Computed values

Li₂Ca₄PNSe₂ in I4/mmm was studied in DFT-PBEsol (remark: doubtful), where its static dielectric constant equals 45.1. Ti₃FeAl₄ in P4/mmm (on the lattice of Mn3FeAl4) was studied in DFT-r2SCAN (remark: doubtful: it relaxed to a cell whose proportions differ from the given one's by over 8%), where its density of states N(E) averaged over approximately EF ± 0.2 eV equals 0.663 states/eV per atom. CsKTeBr₄I₂ in I4̄m2 was studied in DFT (LDA) (remark: doubtful: it includes the strain energy of another functional's geometry), where its formation energy equals -1.24 eV per atom. Within DFT-PBEsol, Ca4N2ClI in P-6m2 (at 8 GPa) is found to have a lowest q = 0 optical phonon frequency ν_opt (minus sign if imaginary) of 81.99 1/cm. Within DFT-PBEsol, Al₃ZnIn₂ in P4/mmm is found to have a calculated bandgap energy of 0.00 eV. AuCrS2 in R-3m (-2% biaxial strain in the (10-10) plane) was studied in PBEsol+SOC, where its largest local magnetic moment (spin contribution) equals 2.839 μB and its largest absolute orbital contribution to an atom's magnetic moment equals 0.028 μB. KCuCl2 in I-42d (+1.5% biaxial strain in the (001) plane, other dimensions held) was studied in DFT-r2SCAN, where its lowest q = 0 optical phonon frequency ν_opt (minus sign if imaginary) equals 41.31 1/cm, its average ε∞ equals 3.095 and its long-wavelength index of refraction (isotropic average) equals 1.759. Hf₂CS in R3̄m was studied in rSCAN, where its density of states N(E) averaged over approximately EF ± 0.2 eV equals 0.296 states/eV per atom and its mean Fermi velocity ⟨vF⟩ equals 4.387 10⁵ m/s. ordered Mg₀.₇₅Zn₀.₂₅O in Pmmm (+1.2% biaxial strain in the (001) plane) was studied in DFT-r2SCAN, where its atomic volume equals 9.5 Å³/atom. SrAgZnGa in R3m was studied in DFT-PBEsol, where its formation energy equals -0.26 eV per atom. MgSn₂S₃ in I4/mmm was studied in GLLB-SC, where its calculated minimum direct band gap equals 1.325 eV. Within SevenNet-0 (machine-learned potential), NbNi₂In in P4/mmm is found to have a lowest q = 0 optical phonon frequency ν_opt (minus sign if imaginary) of 88.82 1/cm. PtCo3Al4 in P4/mmm was studied in DFT-PBEsol (remark: without LO-TO splitting), where its top zone-centre optical mode equals 406 1/cm. LaHBr2 in R3m (on the lattice of LaHCl2) was studied in TASK, where its calculated bandgap energy equals 4.95 eV. ordered Ga₀.₅Al₀.₅N in P4/mmm (+1.5% uniaxial strain along [100]) was studied in DFT-r2SCAN, where its lattice thermal conductivity at 300 K, averaged over x, y and z equals 23.50 W/(m K), its basal-plane (⊥ c) lattice thermal conductivity at T = 300 K equals 24.34 W/(m K), its c-axis κ_lat at 300 K equals 21.81 W/(m K) and its average lattice thermal conductivity of the isotopically pure crystal at 300 K equals 23.65 W/(m K). KTaAs₂ in I4̄2d was studied in DFT (LDA), where its calculated bandgap energy equals 0.70 eV. Within WC, TiSi₄C₅ in I4̄ (remark: doubtful: it includes the strain energy of another functional's geometry) is found to have a formation energy of -0.15 eV per atom. YAu in P63/mmc was studied in DFT-r2SCAN, where its lowest q = 0 optical phonon frequency ν_opt (minus sign if imaginary) equals 71.49 1/cm. Ti3In in Pm-3m was studied in vdW-DF3-opt1 (remark: doubtful), where its mean Fermi velocity ⟨vF⟩ equals 2.024 10⁵ m/s. Within PET-OMat-S (machine-learned potential), Ta₃ZrW₂C₃ in P3m1 (remark: without LO-TO splitting) is found to have a top zone-centre optical mode of 638 1/cm. As measured, unstrained PbO2 (P42/mnm) has a density of 9640 kg/m³ (298 K). Within DFT-r2SCAN, PbO2 in C2/m (+1% uniaxial strain along [010]) is found to have a length of lattice vector a of 15.54 Å, a unit cell dimension b of 3.430 Å, a unit cell dimension c of 4.985 Å, a calculated density of 9.003 g/cm3, a mean nearest-neighbor separation of 2.159 Å and a shortest bond length from Pb to its first coordination sphere of 2.144 Å. Ti₂TaMo₃ in P4mm was studied in DFT-PBEsol, where its atomic volume equals 15.8 Å³/atom. RbAlSi in P6₃/mmc was studied in DFT-PBEsol, where its lowest q = 0 optical phonon frequency ν_opt (minus sign if imaginary) equals 51.00 1/cm. AlSiTe in R-3m (+4.5% shear strain between [1-100] and [0001]) was studied in rev-vdW-DF2, where its lowest q = 0 optical phonon frequency ν_opt (minus sign if imaginary) equals 41.94 1/cm, its lattice thermal conductivity at 300 K, averaged over x, y and z equals 17.43 W/(m K), its basal-plane (⊥ c) lattice thermal conductivity at T = 300 K equals 24.64 W/(m K), its c-axis κ_lat at 300 K equals 3.000 W/(m K) and its average lattice thermal conductivity of the isotopically pure crystal at 300 K equals 19.32 W/(m K). In2Al2P3Sb in Pmm2 was studied in DFT-PBEsol, where its calculated bandgap energy equals 0.36 eV. Zn₃SiGe₂P₆ in C2 was studied in DFT-HSE06, where its calculated bandgap energy equals 1.12 eV. Pd₄Se in P4̄2₁c (+2.4% uniaxial strain along [001]) was studied in PET-OMAD-S (machine-learned potential) (remark: without LO-TO splitting), where its top zone-centre optical mode equals 231 1/cm. Ta3MoGa2C2 in P3m1 was studied in DFT-PBEsol, where its lowest q = 0 optical phonon frequency ν_opt (minus sign if imaginary) equals 67.41 1/cm, its phonon resistivity ρph perpendicular to c at T = 300 K equals 18.07 micro-ohm cm, its phonon resistivity ρph parallel to c at T = 300 K equals 94.63 micro-ohm cm, its λ equals 0.461 and its conduction-electron mean free path at 300 K equals 5.887 nm. CaAu₅Zn in I4̄m2 was studied in DFT-HSE06, where its atomic volume equals 19.2 Å³/atom. Mg₂TiSe₄ in Fd3̄m (at 1.5 GPa) was studied in DFT-r2SCAN, where its atomic volume equals 23.0 Å³/atom. TiWSi₄ in F222 was studied in r2SCAN+SOC, where its atomic volume equals 13.7 Å³/atom. ordered ZnGe₀.₅Si₀.₅N₂ in Pm was studied in PET-OMAD-S (machine-learned potential), where its bulk modulus B0 equals 165 GPa.